When the reaction Cu(hfac)2* + H* → Cu(hfac)* + Hhfac* on Al/Cu-terminated θ-CuAl2(101) (Hhfac: hexafluoroacetylacetone (enol), hfac: hexafluoroacetylacetonate) is calculated with harmonic transition-state theory on rev-vdW-DF2 (remark: this method missed its lab check on barriers; the barrier may be far too high, as the path may not begin at the reactant's lowest pose; only an estimate, as no saddle converged), the log10 of the reverse reaction rate per site in s⁻¹ at unit coverages and 300 °C is -3.8. When an O atom (bonded to 1 In and 2 Ga; 3.04 Å from the defect) at interstitial H (charge -1; as a hydroxyl; nearest metals Ga at 2.6 Å, Ga at 2.6 Å, Ga at 2.8 Å, Ga at 3.4 Å and Zn at 3.4 Å) in amorphous indium gallium zinc oxide with an atomic ratio of In:Ga:Zn = 2:3:1 is calculated with HSE06 on r2SCAN geometries (remark: such values missed their lab check; a learned potential made the glass; it may ionize in a larger cell; metals trap two of the electrons, and in HSE06 such forms are almost never as stable as charge +1), the ¹⁷O quadrupolar coupling constant C_Q is 5.22 MHz. When the etch step *PH + HCl(g) → Cl (on 2 In) + *PH-H (HCl splitting its H-Cl bond) on P-dimer-terminated (2×2)-InP(100) with a single H on every dimer (cell area 1.39 nm²) is calculated with HSE06-D3(BJ)//r2SCAN+rVV10 (remark: not checked against measurements), the adsorption energy before reaction (negative if bound) is -0.44 eV and the energy of reaction, separated reactants to product is -0.95 eV. When an Al dopant on an Y site paired with a native O interstitial (Al_Y–O_i) in cubic yttrium(III) oxide (+2 charge state, on the yttrium site with 6 oxygen neighbors between 2.25 and 2.33 Å) is calculated with r²SCAN (remark: such values missed their lab check), the O 1s initial-state CLS (binding-energy scale, perfect-crystal reference) of one atom at a distance of 1.0 Å from the defect centre is 6.76 eV, the initial-state contribution to the O 1s XPS binding-energy shift from the pristine crystal, averaged over 2 atoms 2.0 Å from the defect centre is 3.68 eV, the O 1s initial-state CLS (binding-energy scale, perfect-crystal reference) of one atom at a distance of 2.1 Å from the defect centre is 0.43 eV, the oxygen 1s initial-state core-level shift (CLS) in binding energy with respect to the pristine crystal, for the one atom with the lower value among 2 inequivalent types 2.3 Å from the center of the defect is 0.52 eV, the initial-state O 1s core-level binding energy shift relative to the pristine crystal, averaged over 2 atoms at 2.3 Å from the defect center (higher value of 2 inequivalent site types at that distance) is 0.91 eV and the O 1s initial-state CLS (binding-energy scale, perfect-crystal reference) of one atom at a distance of 4.2 Å from the defect centre is 0.49 eV. We ran RPBE//r2SCAN+rVV10 on the reaction Fe(OCH3)* + CH3OH(g) → Fe(OCH3)2* + H* (on O) at a top Fe atom (originally bonded to 5 O) on clean α-Fe2O3(01-12) surface (cell area 1.35 nm²) (remark: not checked against measurements) and found that its reaction energy of ligand uptake is -0.60 eV. When a C atom (bonded to 3 H and Si; C-Si 1.86 Å) of intact adsorbed SiMe3Cl on pristine β-Si3N4(10-10) (surface concentration Γ = 0.76 nm⁻²) is calculated with HSE06 ΔSCF on r2SCAN+rVV10 geometries (remark: its lab check passed, but had no case like this; at best metastable, as a reacted form is lower), the EB(C 1s) (adsorbate-free surface E_vac = 0, calibrated to one experimental line) is 291.06 eV. When Hf on Al's site next to La on Al's site in α-Al2O3 in R-3c (charge +1, atom: O with 3 Al at 1.85 to 2.03 Å and 1 Hf at 2.01 Å, 2.0 Å from the defect) is calculated with r²SCAN, the ground-state q_Bader(O) is -1.55 e and the defect-induced change in the Bader charge on oxygen is 0.12 e. When a substitutional Te impurity (TeSi) in diamond cubic elemental silicon in Fd-3m, no. 227 (charge state q = 0) is calculated with r2SCAN + T-matrix and Boltzmann transport (remark: this method missed its lab check; rough, as its electronic state depends on the k-points; sensitive to a small gap between the defect's levels), the κ_lat(300 K) at a defect concentration of 1×10¹⁷ cm⁻³ is 163 W/(m·K), the lattice component of the thermal conductivity at 300 K with 1 × 10¹⁸ defects per cm³ is 154 W/(m·K), the lattice heat conductivity for 1 × 10¹⁹ defects per cubic centimeter at 300 K is 120 W/(m·K) and the kph (300 K, defect conc. 1e20 cm⁻³) is 56.9 W/(m·K).